Computed values

Crystal, Symmetry, Case, Theory, Remark, Result
cubic Sr2ScNbO6, #225, -, DFT-r2SCAN, -, crystallographic density Dx 5.125 g/cm^3; mean distance to the closest neighbouring atom 2.163 angstrom; lattice parameter along the a axis 8.094 angstrom; mean distance d_avg of the 6 nearest atoms from the Sc site 2.070 angstrom
trigonal Li2GeSTe2, #156, -, DFT-r2SCAN, -, crystallographic density Dx 4.725 g/cm^3; mean distance to the closest neighbouring atom 2.748 angstrom; lattice parameter along the a axis 3.720 angstrom; lattice constant c 10.96 angstrom; mean distance d_avg of the 6 nearest atoms from the Li site 2.873 angstrom
WRuPtNi, Pmmm, -, DFT-r2SCAN, -, crystallographic density Dx 16.32 g/cm^3; mean distance to the closest neighbouring atom 2.628 angstrom; average bond length from Ru to its 12 closest atoms 2.689 angstrom; average bond length from Pt to its 12 closest atoms 2.689 angstrom
cubic Zn4OTe3, #215, +1.5% biaxial strain in the (001) plane, DFT-r2SCAN, -, crystallographic density Dx 5.780 g/cm^3; mean distance to the closest neighbouring atom 2.298 angstrom; minimum first-shell coordination distance d_min of O 2.087 angstrom; largest O–ligand distance in the first coordination shell 2.087 angstrom; lattice strain perpendicular to the (001) planes -1.827 %
MgLaCu2, Fm-3m, -, DFT-PBEsol, -, crystallographic density Dx 6.141 g/cm^3; mean distance to the closest neighbouring atom 2.943 angstrom; lattice parameter along the a axis 6.797 angstrom; mean distance d_avg of the 8 nearest atoms from the La site 2.943 angstrom
tetragonal Zr5VAu2, #115, -, DFT-r2SCAN, not the ground state, crystallographic density Dx 9.320 g/cm^3; mean distance to the closest neighbouring atom 2.779 angstrom; lattice parameter along the a axis 5.411 angstrom; lattice constant c 5.482 angstrom; average bond length from V to its 14 closest atoms 3.147 angstrom; average bond length from Zr to its 14 closest atoms 3.161 angstrom
Ta2HfAl9, Fmmm, -, DFT-r2SCAN, -, crystallographic density Dx 6.746 g/cm^3; mean distance to the closest neighbouring atom 2.713 angstrom; lattice parameter along the a axis 5.460 angstrom; unit cell dimension b 8.621 angstrom; lattice constant c 16.38 angstrom; mean distance d_avg of the 12 nearest atoms from the Hf site 2.848 angstrom
tetragonal NbRh2Zn, #139, -, DFT-r2SCAN, -, crystallographic density Dx 10.38 g/cm^3; mean distance to the closest neighbouring atom 2.687 angstrom; lattice parameter along the a axis 4.081 angstrom; lattice constant c 6.993 angstrom; mean distance d_avg of the 12 nearest atoms from the Nb site 2.753 angstrom